Simulation summary

transition-state theory on optB88-vdW//r2SCAN+rVV10 run on amorphous SiO2 with 4.1 OH per nm², reaction [C2H2N3]* + Hf(NMe2)4 → NMe2* + [C2H2N3]Hf(NMe2)3 (Hf(NMe2)4 = tetrakis(dimethylamido)hafnium) at a full inhibitor layer of 1,2,4-triazole (bound by triazole + OH* → C2H2N3* + H2O; 3.4 per nm²), 1.45 nm² cell, gas at 10 Pa (remark: not checked against measurements; one patch of a glass that a learned potential made; the slab has a lower form; with estimated vibrations) finished: Arrhenius activation energy of desorption of the gaseous product (250 °C) = 1.19 eV, log10 of the rate constant of desorption of the gaseous product in s⁻¹ (250 °C) = 8.9